First-principles data

Task: estimate the hybrid DFT (HSE06) result for La on Hf's site next to S on O's site in monoclinic HfO2 [P21/c] (in its lowest form at each charge) (remark: not checked against measurements).
Answer: thermodynamic transition level ε(+1/-1) relative to the valence band maximum at a hydrostatic volumetric strain of -1.5% 2.298 eV, thermodynamic transition level ε(+1/-1) relative to the valence band maximum at a hydrostatic volumetric strain of +1.5% 2.351 eV, ε(+1/-1) − E_VBM at -2% biaxial (001) strain 2.423 eV, ε(+1/-1) − E_VBM at +2% biaxial (001) strain 2.288 eV, Fermi level above EV at which the stable charge state changes between +1 and -1, at -1% strain under uniaxial stress along [100] 2.310 eV and Fermi level above EV at which the stable charge state changes between +1 and -1, at +1% strain under uniaxial stress along [100] 2.331 eV